DFT results

Compound, Symmetry, System, Method, Remark, Result
stannite CZTSe, -, "tungsten replacing tin, substituted fraction x = 1/4", r2SCAN+D3(BJ)-ATM, "doubtful: the moment doesn't fit the electron count, so bands are partly filled on this k-mesh", net spin magnetic moment per cell 1.894 μB; highest spin moment of any atom 1.228 μB
Zr₄PtCu, I422, -, PET-MAD-S 1.6 (machine-learned potential), -, Voigt–Reuss–Hill shear modulus 26.85 GPa; Young's modulus (Voigt–Reuss–Hill average) 74.35 GPa; C11 150.4 GPa; C12 115.1 GPa; C13 77.41 GPa; C33 137.0 GPa
IrPt₃B₈, Fmm2, -, DFT (r2SCAN), -, average distance from Pt to its 8 nearest neighbors 2.241 Å
BiTaO4, Pnc2, "Sn substituting for Bi, 1 in 4", hybrid DFT (HSE06), -, lattice constant a 5.445 Å; length of lattice vector b 5.188 Å; lattice parameter c 5.734 Å; average of the 6 shortest interatomic distances from the doping site 2.255 Å; relative change in volume per atom -1.804 %
BaPb₃Cu₄Te₈, I4mm, -, hybrid DFT (HSE06), doubtful: it includes the strain energy of another functional's geometry, ΔE_mix vs. P4/nmm BaCuTe₂ and P4/nmm PbCuTe₂ -7.034 meV per atom
Na₂TaVSe₄, P6̄m2, -, optPBE-vdW, doubtful: the gap is so narrow that the bands may be crossed or inverted, theoretical min. direct gap 0.139 eV
Sn₃Ge₃Si₂, Pm, "indium replacing tin (next to 3 Ge and 1 Sn), substituted fraction x = 1/12", DFT (PBEsol), -, D(E) averaged from about 0.4 eV below to about 0.4 eV above E_F 0.143 states/eV per atom
Sr3ZnIn, Cmcm, "(010) surface, 10.8 Å film", hybrid DFT (HSE06), -, theoretical bandgap energy 0.0 eV
Cu₂Sn, P4/nmm, "cadmium replacing tin, substituted fraction x = 1/8", DFT (r2SCAN), -, D(E) averaged from about 0.4 eV below to about 0.4 eV above E_F 0.312 states/eV per atom
MgHfZn (100), P4/nmm, film thickness 4.8 Å, DFT (PBEsol), -, vacuum work function 3.5 eV
PtCuAl₆, P4/mmm, "indium replacing aluminum (site 1 of 3), substituted fraction x = 1/24", DFT (r2SCAN), -, energy of substitution 0.8 eV
NaAuSe₂ (010), P2₁/c, film thickness 12.5 Å, DFT (r2SCAN), -, IP 5.0 eV
Pb₅S₃Se₂, C2/m, "phosphorus replacing sulfur (site 1 of 2), substituted fraction x = 1/9", PET-OMat-S (machine-learned potential), -, energy of substitution 1.5 eV
TiCo6Al5, Cmmm, "neutral Al-on-Co antisite (next to 7 Al and 1 Ti), 36-atom cell, from the pure elements", r2SCAN+rVV10, doubtful: it includes the strain energy of another functional's geometry, ΔE_f 0.7 eV
Y₅PtSe₄ (100), I4/mmm, film thickness 4.0 Å, PET-OMat-S (machine-learned potential), -, specific surface energy 0.9 J m-2
Mg2ZnS2Se, Cmc21, -, HISS, -, theoretical min. direct gap 4.285 eV; directional harmonic mean hole mass ⟨1/m_h*⟩⁻¹ 0.653 m0